First-principles data

Within PBEsol, a (100) thin film of CuGaIrZn (about 10 Å thick) is found to have a lattice parameter along the a axis of 3.795 Å, a unit-cell edge length b of 7.300 Å, an average nearest-neighbour interatomic distance of 2.540 Å and a thickness t measured between outermost atomic centres of 7.989 Å.